DFT results

LDA on r2SCAN+rVV10 geometries gives a cubic-derived (Fm-3m) ZrO2 (100) film with 8 layers of metal ions and vacuum on both sides (bare, held to its symmetry) (remark: not checked against measurements) a bulk energy of the parent phase with respect to monoclinic P21/c bulk of 94.9 meV per cation.

LDA on r2SCAN+rVV10 geometries gives a free-standing HfO2 slab (parent phase: tetragonal P42/nmc, orientation: (110), cation layers: 6) (indexed on a 3.6 × 3.6 × 5.2 Å cell, with 1 NH3 taken up on each face per 26 Å² cell) (remark: not checked against measurements) a bulk energy of the parent phase with respect to monoclinic P21/c bulk of 114.6 meV per cation.

PBEsol on r2SCAN+rVV10 geometries gives a free-standing (010) slab of polar orthorhombic (Pca21) Hf0.5Zr0.5O2 with 2 cation layers (polar axis c, Hf and Zr in alternate planes, bare) (remark: not checked against measurements) a bulk energy of the parent phase with respect to monoclinic P21/c bulk of 55.2 meV per cation.